{"compound": "Pb₂Sn₂N₃F₃", "space_group": "Pmmm, No. 47", "method": "GGA-PBE", "remark": "doubtful: the gap is so narrow that the bands may be crossed or inverted", "calculated band gap [eV]": 0.11}
{"compound": "cristobalite-type BPO₄", "space_group": "I-4, No. 82", "method": "HSE06@PBE", "calculated band gap [eV]": 9.42}
{"compound": "GeSb₂S₄", "system": "2D sheet", "method": "HSE06@PBE", "calculated band gap [eV]": 0.56}
{"compound": "Au₂Cu", "space_group": "P-3m1, No. 164", "system": "under biaxial strain of +0.75% in the (0001) plane", "method": "GGA-PBE", "calculated band gap [eV]": 0.00}